Simulation summary

Q: What does r2SCAN give for LuGe₂ (space group Cmcm) (remark: not checked against measurements)?
A: The ballistic conductance per area (across the (001) plane) is 0.718 ×10¹⁵ S/m², the ballistic conductance per area (across the (100) plane) is 0.612 ×10¹⁵ S/m², the ballistic conductance per area (across the (010) plane) is 0.389 ×10¹⁵ S/m², the ballistic conductance per area (across the (110) plane) is 0.604 ×10¹⁵ S/m², the ballistic conductance per area (across the (101) plane) is 0.641 ×10¹⁵ S/m² and the ballistic conductance per area (across the (011) plane) is 0.708 ×10¹⁵ S/m².